DFT results

1. O-terminated TiN(111) with 1 ML O on the sites of the next N layer and H on 1/3 of the O atoms, reaction Ru(C6H6)(chd) → Ru(C6H6)* + chd (Ru(C6H6)(chd) = (benzene)(1,3-cyclohexadiene)ruthenium), 0.93 nm² cell: rev-vdW-DF2//r²SCAN+rVV10 (remark: not checked against measurements; a structure isn't fully relaxed) reaction energy (from the separated reactants to the adsorbed products) 0.93 eV, desorption energy of the gaseous product 0.55 eV
2. pristine TiC(100), reaction Hf(NMe2)4 → C8H23HfN4* + H* (by C-H scission; Hf(NMe2)4 = tetrakis(dimethylamido)hafnium), 1.21 nm² cell: r²SCAN+rVV10 (remark: not checked against measurements) reaction energy (from the separated reactants to the adsorbed products) -1.94 eV
3. amorphous Al2O3 surface bearing 7.2 OH groups per nm², reaction MoCl5 → MoCl4* + Cl* at a full inhibitor layer of FC6H4NH2 (bound by FC6H4NH2 + OH* → C6H5NF* + H2O; 3.6 per nm²), 1.11 nm² cell: rev-vdW-DF2//r²SCAN+rVV10 (remark: not checked against measurements; one patch of a glass that a learned potential made; the slab has a lower form) reaction energy (from the separated reactants to the adsorbed products) 0.36 eV
4. a-MoO3 with 4.1 OH/nm² (Mo native oxide model), reaction O-H* + HfCl4 → O-HfCl3* + HCl at a full inhibitor layer of ethanol (bound by EtOH + OH* → C2H5O* + H2O; 3.4 per nm²), less one molecule per cell,, 1.46 nm² cell: optB88-vdW//r²SCAN+rVV10 (remark: not checked against measurements; one patch of a glass that a learned potential made) reaction energy (from the separated reactants to the separated products) -0.18 eV
5. bare ruthenium(0001), reaction [C4H9S]* + HfCp2Me2 → Me* + [C4H9S]Hf(C5H5)2Me (HfCp2Me2 = bis(cyclopentadienyl)dimethylhafnium) at a full inhibitor layer of butanethiol (bound by BuSH → C4H9S* + ½ H2; 5.7 per nm²), less one molecule per cell,, 1.57 nm² cell: r²SCAN+rVV10 (remark: not checked against measurements) reaction energy (from the separated reactants to the adsorbed products) 2.33 eV
6. (2×1) oxygen-covered Mo(110) surface (½ ML in threefold sites), reaction [C4H9S]* + Ru(EtCp)2 → EtCp* + [C4H9S]Ru(EtCp) (Ru(EtCp)2 = bis(ethylcyclopentadienyl)ruthenium) at a full inhibitor layer of butanethiol (bound by BuSH → C4H9S* + ½ H2; 5.0 per nm²), less one molecule per cell,, 1.82 nm² cell: optB88-vdW//r²SCAN+rVV10 (remark: not checked against measurements; the reference layer relaxed to a lower form) reaction energy (from the separated reactants to the separated products) 3.24 eV
7. bare tungsten(110), reaction [C2H5O]* + MoO2Cl2 → Cl* + [C2H5O]MoO2Cl* at a full inhibitor layer of ethanol (bound by EtOH → C2H5O* + ½ H2; 6.7 per nm²), less one molecule per cell,, 1.48 nm² cell: rev-vdW-DF2//r²SCAN+rVV10 (remark: not checked against measurements; other bonds change too; the reference layer relaxed to a lower form) reaction energy (from the separated reactants to the adsorbed products) -3.83 eV, reaction energy (from the separated reactants to the separated products) -0.39 eV
8. bare copper(111), reaction HfCp(OMe)3 → Hf(OMe)3* + C5H5* (HfCp(OMe)3 = (cyclopentadienyl)trimethoxohafnium) at a full inhibitor layer of aniline (bound by aniline → C6H6N* + ½ H2; 5.4 per nm²), less one molecule per cell,, 1.48 nm² cell: r²SCAN+rVV10 (remark: not checked against measurements) reaction energy (from the separated reactants to the adsorbed products) 0.58 eV
9. amorphous HfO2 surface bearing 6.7 OH groups per nm², reaction O-H* + CoCp2 → O-Co(C5H5)* + CpH (CoCp2 = bis(cyclopentadienyl)cobalt), 1.19 nm² cell: r²SCAN+rVV10 (remark: not checked against measurements; its electronic state is in doubt; one patch of a glass that a learned potential made) reaction energy (from the separated reactants to the separated products) 0.14 eV, desorption energy of the gaseous product 0.63 eV
10. hydroxylated monoclinic ZrO2(-111), with 4.5 bridging OH per nm², carrying the product of O-H* + MoCp2H2 → O-MoH2(C5H5)* + CpH, reaction MoH2(C5H5)* + H2 → MoH3* + CpH, 1.33 nm² cell: rev-vdW-DF2//r²SCAN+rVV10 (remark: not checked against measurements) reaction energy (from the separated reactants to the adsorbed products) 0.17 eV, reaction energy (from the separated reactants to the separated products) 1.71 eV, desorption energy of the gaseous product 1.54 eV
11. Si(100)-(2×1), with one H on each dimer atom, carrying the product of Ru(dmbd)(CO)3 → Ru(dmbd)(CO)2* + CO, reaction Ru(dmbd)(CO)2* + H2 → RuH(CO)2(dmbd·H)* (and then RuC8H12O2 leaves to the gas), 1.18 nm² cell: rev-vdW-DF2//r²SCAN+rVV10 (remark: not checked against measurements) reaction energy (from the separated reactants to the adsorbed products) 0.19 eV, reaction energy (from the separated reactants to the separated products) 0.57 eV, desorption energy of the gaseous product 0.38 eV
12. native oxide of Co metal (wurtzite CoO(0001) model, 5.7 bridging OH groups per nm²), reaction [C2H5O]* + Hf(NMe2)4 → NMe2* + [C2H5O]Hf(NMe2)3 (Hf(NMe2)4 = tetrakis(dimethylamido)hafnium) at a full inhibitor layer of ethanol (bound by EtOH + OH* → C2H5O* + H2O; 5.7 per nm²), 1.40 nm² cell: rev-vdW-DF2//r²SCAN+rVV10 (remark: not checked against measurements; other bonds change too; this method nearly closes the oxide's gap) reaction energy (from the separated reactants to the adsorbed products) -0.51 eV, reaction energy (from the separated reactants to the separated products) 0.02 eV
13. non-crystalline Si3N4 with 4.3 surface NH2 and 4.3 surface NH per square nanometer, reaction N-H* + Ru(acac)2(CO)2 → N-Ru(acac)(CO)2* + Hacac (Ru(acac)2(CO)2 = bis(acetylacetonato)dicarbonylruthenium), 2.33 nm² cell: rev-vdW-DF2//r²SCAN+rVV10 (remark: not checked against measurements; its edge-sharing tetrahedra may be unusually reactive; one patch of a glass that a learned potential made; the slab has a lower form) reaction energy (from the separated reactants to the adsorbed products) 0.14 eV, reaction energy (from the separated reactants to the separated products) 1.06 eV, desorption energy of the gaseous product 0.92 eV
14. amorphous TiO2 (4.1 OH per nm²) that has undergone O-H* + MoOCl4 → O-MoOCl3* + HCl, reaction MoOCl3* + H2 → MoHOCl2* + HCl, 1.46 nm² cell: optB88-vdW//r²SCAN+rVV10 (remark: not checked against measurements; one patch of a glass that a learned potential made) reaction energy (from the separated reactants to the adsorbed products) 0.63 eV, reaction energy (from the separated reactants to the separated products) 1.02 eV, desorption energy of the gaseous product 0.39 eV
15. disordered RuO2/Ru(0001) with 3.8 OH nm⁻², a stand-in for ruthenium's native oxide, reaction RuCpEt(CO)2 → C9H9O2Ru* + H* (by C-H scission; RuCpEt(CO)2 = dicarbonyl(cyclopentadienyl)(ethyl)ruthenium), 1.57 nm² cell: optB88-vdW//r²SCAN+rVV10 (remark: not checked against measurements; its electronic state is in doubt; one patch of a glass that a learned potential made) reaction energy (from the separated reactants to the adsorbed products) -1.70 eV
16. unpassivated, adsorbate-free p(2x2) Ge(100) with asymmetric surface dimers, reaction Si3H8 → Si2H5* + SiH3*, 1.28 nm² cell: optB88-vdW//r²SCAN+rVV10 (remark: not checked against measurements) reaction energy (from the separated reactants to the adsorbed products) -1.88 eV
17. Si0.5Ge0.5(100) with Si–Ge dimers each carrying OH on the Si and H on the Ge, the OH alternating sides along the row, reaction O-H* + MoCl5 → O-MoCl4* + HCl, 1.22 nm² cell: rev-vdW-DF2//r²SCAN+rVV10 (remark: not checked against measurements; one random arrangement of the alloy) reaction energy (from the separated reactants to the adsorbed products) -1.13 eV, reaction energy (from the separated reactants to the separated products) -0.83 eV, desorption energy of the gaseous product 0.31 eV
18. bare Pt(111), reaction HfCp(NMe2)3 → C11H22HfN3* + H* (by C-H scission; HfCp(NMe2)3 = (cyclopentadienyl)tris(dimethylamido)hafnium), 1.07 nm² cell: RPBE//r²SCAN+rVV10 (remark: not checked against measurements; its electronic state is in doubt) reaction energy (from the separated reactants to the adsorbed products, with the surface annealed) 0.86 eV
19. amorphous SiO2 surface bearing 4.1 OH groups per nm², reaction Ir(MeCp)(chd) → Ir(MeCp)* + chd (Ir(MeCp)(chd) = (1,3-cyclohexadiene)(methylcyclopentadienyl)iridium), 1.45 nm² cell: rev-vdW-DF2//r²SCAN+rVV10 (remark: not checked against measurements; one patch of a glass that a learned potential made; the slab has a lower form) reaction energy (from the separated reactants to the separated products) 3.10 eV, reaction energy (from the separated reactants to the separated products, with the surface annealed) 2.60 eV
20. bare cobalt(0001), reaction Ru(cymene)(chd) → Ru(cymene)* + chd* (Ru(cymene)(chd) = (1,3-cyclohexadiene)(p-cymene)ruthenium), 1.47 nm² cell: rev-vdW-DF2//r²SCAN+rVV10 (remark: not checked against measurements) reaction energy (from the separated reactants to the adsorbed products, with the surface annealed) -2.67 eV
21. amorphous Ta2O5 with 4.7 OH per nm², carrying the product of Mo(cht)(CO)3 → Mo(cht)(CO)2* + CO, reaction Mo(cht)(CO)2* + H2 → MoH(CO)2(cht·H)* (with further changes of bonds), 1.27 nm² cell: ωB97M-V//r²SCAN+rVV10 (remark: not checked against measurements; one patch of a glass that a learned potential made; other bonds change too; the slab has a lower form) reaction energy (from the separated reactants to the adsorbed products) 0.29 eV
22. NiSi(010) (bare, space group Pnma, shortest axis b), reaction RuCp2 → Ru(C5H5)* + C5H5* (RuCp2 = bis(cyclopentadienyl)ruthenium), 1.13 nm² cell: r²SCAN+rVV10 (remark: not checked against measurements; the path was followed in a higher electronic state; the slab has a lower form) reaction energy (from the separated reactants to the adsorbed products, with the surface annealed) -2.76 eV
23. bare cubic TaN(100), distorted, reaction [C4H9O3P]H* + HfCl4 → [C4H9O3P]HfCl3* + HCl at a full inhibitor layer of butylphosphonic acid (bound by BuPO3H2 → PC4H10O3* + ½ H2; 5.2 per nm²), less one molecule per cell,, 1.54 nm² cell: rev-vdW-DF2//r²SCAN+rVV10 (remark: not checked against measurements; its electronic state is in doubt; the ideal slab's distortion is peculiar to this cell; the reference layer relaxed to a lower form) reaction energy (from the separated reactants to the separated products) 0.78 eV